Simulation summary

r²SCAN+rVV10 predicts that Cs2TlMnCl6 (Fm-3m) has a bulk modulus of 28 GPa.

r²SCAN+rVV10 predicts that ordered Sb2Te1.5Se1.5 (Cm) has a shear modulus of 20 GPa and a Young's modulus of 50 GPa.

r2SCAN predicts that Co3Pd9Te8 (C2) has a net magnetic moment of 0.06 μB/atom.

r2SCAN predicts that the (100) surface of Ru2WReO8 (Pnn2) has a surface energy of 1.81 J/m2.

In experiments on InVO4 (CrVO4-type, Cmcm), the bulk modulus is 69 GPa. r2SCAN predicts that InVO4 (I41/a) has a bulk modulus of 165 GPa.

r2SCAN gives Ag3GaSiO5 (P-4) a formation energy of -1.46 eV/atom.

r2SCAN predicts that LiAg2F6 (C2/c) has a largest atomic moment of 0.41 μB, a magnetisation of 0.00 T and a lead of parallel spins over the best other order of -20 meV per magnetic atom.

r²SCAN+rVV10 predicts that SeI2O6 (C2/c) has a bulk modulus of 35 GPa.